Calculated properties

Within GGA-PBE, La2Cu11Ga6 [R-3m] is found to have a theoretical band gap of 0.00 eV.

Within r²SCAN+rVV10, LaCdAsO [P4/nmm, no. 129] is found to have a volume of 20.4 Å³ per atom.

RbCuCoF$_6$ [C2/c, no. 15] (element: Co) was studied in r²SCAN+U+V (U and V by linear response), where its largest moment of an atom by r2SCAN+U+V equals 3.12 μB.

Within GGA-PBEsol, YCo$_4$B$_4$ [P4$_2$/nmc, no. 137] is found to have a net magnetic moment of 0.00 μB per atom.

Within GGA-PBE, LiY$_2$Sn$_2$ [P4/mbm, no. 127] is found to have a net magnetic moment of 0.00 μB per atom.

YMn2ReO6 [P21] was studied in r²SCAN, where its volume equals 11.4 Å³ per atom.

Within GGA-PBE, V5MoSi2 [P-4m2] is found to have a density of 6.36 g/cm³, an energy above competing phases of -3 meV/atom, a cohesive energy of 5.77 eV/atom and a states at Fermi level of 1.42 per eV per atom.

Within r²SCAN, GdPdAl3 [I4mm] is found to have a density of 5.96 g/cm³, a cohesive energy of 4.49 eV/atom and a states at Fermi level of 0.40 per eV per atom.

Ce$_2$W$_9$O$_{27}$ [P2/m, no. 10] was studied in r²SCAN, where its density equals 7.63 g/cm³, its cohesive energy equals 6.62 eV/atom and its states at Fermi level equals 0.223 per eV per atom.

SrPdAs [P63/mmc] was studied in r²SCAN, where its shear modulus equals 31 GPa and its Young's modulus equals 81 GPa.

MnO(SO4)·H2O [C2/m] was studied in r²SCAN, where its net magnetic moment equals 0.00 μB per atom.

Sc$_2$CoCuGa$_2$ [P2$_1$/m, no. 11] was studied in GGA-PBE, where its volume equals 16.2 Å³ per atom.

Rh$_4$B$_3$ [Pnma, no. 62] was studied in r²SCAN, where its formation energy equals -0.25 eV per atom.

Ag$_4$Fe$_3$O$_7$ [R$\bar{3}$, no. 148] was studied in r²SCAN+U (remark: the magnetic order is undecided), where its largest atomic moment equals 4.00 μB, its magnetisation equals 0.07 T and its lead of parallel spins over the best other order equals -9.3 meV per magnetic atom.

Within r²SCAN+rVV10, Rb$_2$WCl$_6$ [I4/mmm, no. 139] is found to have a density of 3.88 g/cm³, an energy above competing phases of -57 meV/atom and a cohesive energy of 3.72 eV/atom.

Mn$_3$Ni$_4$Al [P4/mmm, no. 123] was studied in r²SCAN (remark: the magnetic order is undecided), where its net magnetic moment equals 0.00 μB per atom.

Within r²SCAN, Ba$_2$Zn$_4$BiAs$_3$ [P2$_1$/m, no. 11] is found to have a formation energy of -0.74 eV per atom.

Within r²SCAN+rVV10, Si$_4$C$_{12}$ClF$_{15}$ [P3, no. 143] is found to have a density of 2.20 g/cm³.

ZrRe2 [P63/mmc] was studied in GGA-PBE, where its bulk modulus equals 253 GPa.

Within r²SCAN+rVV10, Ac2BiAs [Fd-3m] is found to have a density of 8.39 g/cm³, an energy above competing phases of 24 meV/atom, a cohesive energy of 4.83 eV/atom and a states at Fermi level of 0.03 per eV per atom.

Within GGA-PBE, Mg$_2$AuIn$_2$ [Cmmm, no. 65] is found to have a volume of 22.4 Å³ per atom.

zinc-blende ZnPo was studied in r²SCAN, where its formation energy equals -0.32 eV per atom.

CaYIr$_4$B$_4$ [F222, no. 22] was studied in r²SCAN, where its bulk modulus equals 199 GPa.

Sb$_2$OCl$_8$ [C2/m, no. 12] was studied in r²SCAN+D4, where its volume equals 28.5 Å³ per atom.